DFT results

Be4 C3 N8 Si1 (#5) was studied in DFT (r2SCAN), where its average distance d_avg from C to the 2 nearest atoms equals 1.229 Å and its average distance d_avg from Si to the 2 nearest atoms equals 1.650 Å. Within DFT (r2SCAN), I4 K2 Se1 (#139) (shear strain of +1.12% between the [001] and [110] directions) is found to have an average nearest-neighbor distance of 3.064 Å, a minimum first-shell distance around Se of 2.823 Å and a maximum first-shell Se–neighbour separation r_max of 2.823 Å. CoNbO3 (R-3) was studied in DFT (PBEsol), where its E_form equals -1.83 eV atom⁻¹. Ni3 P4 Sr2 (#115) (constrained to the Ca₂Ni₃P₄ lattice) was studied in OFR2, where its mean density of states in a window of roughly ±0.2 eV centred on E_F equals 0.465 states/eV per atom. kesterite-type Cu₂ZnGeTe₄ (+2% [100] uniaxial strain) was studied in DFT (r2SCAN), where its wavenumber of the lowest-lying optical phonon at the Brillouin zone centre (negative if imaginary) equals 56.24 cm⁻¹. Within DFT (PBEsol), Au1 Li4 (#139) (constrained to the AuMg₄ lattice) is found to have a mean density of states in a window of roughly ±0.2 eV centred on E_F of 0.386 states/eV per atom. Cu1 Mg1 Sc2 (#123) was studied in hybrid DFT (HSE06), where its average volume per atom equals 20.6 Å³/atom. Within r2SCAN+D3(BJ), HgZn4STe4 (R3m) (-0.5% uniaxial strain along [1-100]) is found to have a strain energy of 0.123 meV per atom and an applied uniaxial stress (σ > 0 for tension) of -0.290 GPa. Within DFT (PBEsol), S4 Se2 Te1 Zn7 (#8) is found to have a polycrystalline shear wave velocity of 2.521 km s⁻¹ and a Debye temperature from elastic wave velocities of 303.2 K. Within DFT (PBEsol), Ag2 Cu3 Ir1 (#10) is found to have a mean density of states in a window of roughly ±0.2 eV centred on E_F of 0.599 states/eV per atom, a Voigt–Reuss–Hill shear modulus of 51.37 GPa, an aggregate Young's modulus Y (VRH) of 140.4 GPa, an isotropic Poisson ratio (VRH) of 0.366, a longitudinal wave velocity of the polycrystalline aggregate of 4.466 km s⁻¹ and a polycrystalline shear wave velocity of 2.050 km s⁻¹. Within hybrid DFT (HSE06), N3 Y1 Zr2 (#139) ((001) plane strained biaxially by +0.5%) is found to have an average volume per atom of 12.7 Å³/atom. Within RS-DDH, Ca1 Cu2 S4 Si1 (#121) is found to have a computed electronic band gap of 3.04 eV. Ga5 P3 Sb2 (#119) was studied in DFT (r2SCAN), where its hole effective mass m_h* harmonically averaged over directions equals 0.143 m_0, its Voigt–Reuss–Hill shear modulus equals 44.80 GPa, its aggregate Young's modulus Y (VRH) equals 110.8 GPa, its elastic stiffness constant C11 equals 139.4 GPa and its elastic stiffness constant C12 equals 21.91 GPa. Within DFT (PBEsol), Al1 Ga1 Se3 Sr1 Te1 (#39) is found to have a computed min. direct gap of 1.634 eV. Br5 Cs4 Tl1 (#79) was studied in DFT (PBEsol) (remark: without LO-TO splitting), where its ω_max(Γ) equals 86 cm⁻¹. Within DFT (LDA), LiYPdGe (F-43m) is found to have an E_form of -0.81 eV atom⁻¹. Within hybrid DFT (HSE06), Ni2 Y1 Zr2 (#139) is found to have a mean density of states in a window of roughly ±0.2 eV centred on E_F of 0.562 states/eV per atom, a Voigt–Reuss–Hill shear modulus of 42.56 GPa, an aggregate Young's modulus Y (VRH) of 112.2 GPa, an elastic stiffness constant C11 of 173.3 GPa, an elastic stiffness constant C12 of 67.70 GPa and an elastic stiffness constant C13 of 81.14 GPa. Mg1 O4 Ti2 (#227) (-1% [001] uniaxial strain) was studied in hybrid DFT (HSE06), where its wavenumber of the lowest-lying optical phonon at the Brillouin zone centre (negative if imaginary) equals -70.42 cm⁻¹. Ce2 Co2 Ge1 Si5 (#38) was studied in hybrid DFT (HSE06), where its computed electronic band gap equals 0.00 eV. CsAlF4 (P4/mmm) was studied in AFQMC, where its E_coh equals 4.949 eV atom⁻¹. Within DFT (LDA), magnesium fluorosilicate (#225) is found to have an isotropic Poisson ratio (VRH) of 0.276, a longitudinal wave velocity of the polycrystalline aggregate of 7.657 km s⁻¹, a polycrystalline shear wave velocity of 4.259 km s⁻¹ and a Debye temperature from elastic wave velocities of 617.4 K. Within DFT (PBEsol), B2 Fe2 Ga1 (#10) (remark: doubtful: it relaxed to a cell whose proportions differ from the given one's by over 8%) is found to have a total magnetic moment per atom of 0.49 μB/atom. Within DFT (PBEsol), VGeP (P4/nmm) (on the lattice of TaGeP) is found to have a mean density of states in a window of roughly ±0.2 eV centred on E_F of 0.366 states/eV per atom. CdHgZn2Se4 (P3m1) (at 4 GPa) was studied in hybrid DFT (HSE06), where its wavenumber of the lowest-lying optical phonon at the Brillouin zone centre (negative if imaginary) equals 18.03 cm⁻¹.